Simulation summary

Task: estimate the DFT-PBEsol result for TiNiGe (space group P6̄m2).
Answer: C13 104.1 GPa, C33 217.1 GPa, C44 82.98 GPa, VRH Poisson's ratio 0.286, polycrystalline longitudinal sound velocity 6.194 km s⁻¹ and polycrystalline transverse sound velocity 3.392 km s⁻¹

Q: What does DFT-PBEsol give for ordered AgI₀.₇₅Cl₀.₂₅ (space group Pm3̄m)?
A: The formation energy is -0.31 eV atom⁻¹.

Q: What does DFT-r2SCAN give for Al₅N₂As₃ (space group Imm2)?
A: The cell volume per atom is 16.8 Å³/atom.

Q: What does MS2 give for ZrPbO₄ (space group Cmmm)?
A: The calculated bandgap energy is 1.29 eV.

Q: What does r2SCAN+rVV10 give for Ti₃TaNb₂Mn₃Ru₃ (space group Cmm2) (remark: doubtful: it includes the strain energy of another functional's geometry)?
A: The mixing energy relative to TiNbMnRu and TiTaMnRu in the P4mm structure is 0.742 meV atom⁻¹.

Task: estimate the DFT-PBEsol result for LiBaBi (space group P6̄m2).
Answer: frequency of the lowest Γ-point optical mode (negative values denote imaginary frequencies) 62.39 cm⁻¹, orientation-averaged phonon thermal conductivity at 300 K 3.027 W/m-K, phonon thermal conductivity κph in the plane normal to c at 300 K 3.372 W/m-K and directionally averaged lattice thermal conductivity at 300 K without isotope scattering 3.090 W/m-K

Task: estimate the DFT-PBEsol result for NbVFe (space group Imma) (+1.2% biaxial strain in the (010) plane).
Answer: electronic DOS in a window of about ±0.2 eV centered on the Fermi energy 1.389 states/eV per atom, strain energy 4.990 meV atom⁻¹ and average in-plane stress (tensile positive) 4.659 GPa

Q: What does PBEsol on HSE06 bands + SOC give for ordered Ga₀.₅Al₀.₅N (space group Pmn2₁) (-4.5% biaxial strain in the (001) plane)?
A: The spherically averaged electron mobility μn (300 K) is 725.2 cm² V⁻¹ s⁻¹, the mean electron mobility in the plane of strain at 300 K is 686.1 cm² V⁻¹ s⁻¹, the out-of-plane electron mobility at 300 K under in-plane strain is 803.5 cm² V⁻¹ s⁻¹, the one-third of the trace of the hole mobility tensor at 300 K is 77.36 cm² V⁻¹ s⁻¹, the average hole drift mobility in the plane of strain at 300 K is 96.01 cm² V⁻¹ s⁻¹ and the hole mobility perpendicular to the strained plane at 300 K is 40.05 cm² V⁻¹ s⁻¹.
Experimentally, Ga0.5Al0.5N (alloy, P63mc) has an electron mobility of 74 cm²/(V s) (film, 4.4e+18 carriers per cm³, n-type, Si-In co-doped). Experimentally, Ga0.5Al0.5N (alloy, wurtzite, P63mc) has a hole mobility of 2.7 cm²/(V s) (film, 2.2e+17 carriers per cm³, p-type, Mg-doped, on AlN/sapphire template).

Q: What does DFT-HSE06 give for ZrTiTa2Mo6 (space group Amm2) (-1.5% biaxial strain in the (001) plane, other dimensions held)?
A: The calculated bandgap energy is 0.00 eV.

Q: What does DFT-HSE06 give for Mg₂HfIn (space group P4/mmm)?
A: The C13 is 40.02 GPa, the C33 is 118.3 GPa, the C44 is 58.67 GPa, the VRH Poisson's ratio is 0.223, the polycrystalline longitudinal sound velocity is 4.514 km s⁻¹ and the polycrystalline transverse sound velocity is 2.695 km s⁻¹.

Q: What does SCAN+rVV10 give for ZrSnSe₄ (space group P2/m)?
A: The cell volume per atom is 26.6 Å³/atom.

Task: estimate the PBE0 result for ordered SrAuAs₀.₇₅P₀.₂₅ (space group Imm2) (-1.5% biaxial strain in the (001) plane).
Answer: calculated bandgap energy 1.27 eV